Calculated properties

rev-vdW-DF2//r2SCAN+rVV10 gives the reaction HfCp(NMe2)3 → Hf(C5H5)(NMe2)2* + NMe2* (HfCp(NMe2)3 = (cyclopentadienyl)tris(dimethylamido)hafnium) at a full inhibitor layer of hexanethiol (bound by HexSH → C6H13S* + ½ H2; 5.7 per nm²) on bare Ru(0001) (1.57 nm² cell) (remark: not checked against measurements; a structure isn't fully relaxed; a surface atom is drawn up, over an unknown barrier; from a constrained structure, not a true saddle; the inhibitors move aside, over an unknown barrier) an E$_{TS}$ relative to the separated reactants of 6.76 eV, an activation energy from the adsorbed state of 7.17 eV and a change in transition-state energy due to the inhibitor (inhibited − uninhibited, most favorable site on each) of 8.54 eV.